First-principles data

| formula | case | functional | remark | piezoelectric modulus d33 [pm/V] | piezoelectric modulus d31 [pm/V] | piezoelectric modulus d15 [pm/V] | effective d33,f of a film clamped by its substrate, along c [pm/V] |
|---|---|---|---|---|---|---|---|
| wurtzite Ga0.75Sc0.25N with Gd on 12.5% of the cation sites | stress-free, one quasi-random Ga30Sc12Gd6N48 cell, single domain | hybrid DFT (HSE06) | the same calculation in r2SCAN+rVV10 missed its lab check | 17.4 | -6.7 | -3.1 | 9.69 |
| wurtzite AlN with Ca on 16.7% of the cation sites and Ti on 16.7% of the cation sites | stress-free, one quasi-random Al32Ca8Ti8N48 cell, single domain | DFT (PBEsol) | the same calculation in r2SCAN+rVV10 missed its lab check | 12.3 | -5.0 | -3.9 | 7.28 |